DFT results

Task: estimate the r²SCAN+rVV10 result for the reaction Zr* + 4 F* + 2 Sn(acac)2(g) → Zr vacancy + ZrF2(acac)2(g) + 2 SnF(acac)(g) at a top Zr atom (originally bonded to 6 F; already out on the surface, 6.4 Å from its lattice site) on F-terminated m-ZrO2(-111) (18.0 F nm⁻²) (rebuilt surface geometry, in-plane cell area 1.33 nm²) (remark: this method missed its lab check on which materials etch; the last uptake includes an O atom's return to its site; the surface has many rebuilt forms, and lower ones may exist; the surface is metastable, as it has a lower form).
Answer: overall ΔE per removed atom 1.64 eV

Q: What does PBEsol ΔSCF on r²SCAN+rVV10 geometries give for a C atom (in C9H17HfN2; bonded to 3 H and N; 2.5 Å above the adsorbate-free surface's top heavy atom; one of 2 alike) of reacted HfCp(NMe2)3 (split into C9H17HfN2 (on Al and N) and C2H6N (on Al)) on clean AlN(10-10) (adsorption density 0.59 nm⁻²) (remark: not checked against measurements; other products may be lower)?
A: The ΔBE(C 1s) vs. C bonded to 3 H and 1 N in HfCp(NMe2)3(g) is -0.10 eV.